DFT results

CaPTe3 in P21/c; r2SCAN+rVV10; Bader partial charge averaged over Ca sites: 1.49 e; Bader partial charge averaged over P sites: -0.19 e; Bader partial charge averaged over Te sites: -0.43 e
AgVOF4 in P21/c; r²SCAN; Bader partial charge averaged over Ag sites: 0.89 e; Bader partial charge averaged over V sites: 2.45 e; Bader partial charge averaged over O sites: -0.77 e; Bader partial charge averaged over F sites: -0.64 e
Y2Pd3AuSi4 in P-4m2; r²SCAN; Bader partial charge averaged over Y sites: 1.77 e; Bader partial charge averaged over Pd sites: -0.81 e; Bader partial charge averaged over Au sites: -1.07 e; Bader partial charge averaged over Si sites: -0.01 e
MoNi9Si2 in P4/mmm; r²SCAN; Bader partial charge averaged over Mo sites: 0.77 e; Bader partial charge averaged over Ni sites: -0.17 e; Bader partial charge averaged over Si sites: 0.38 e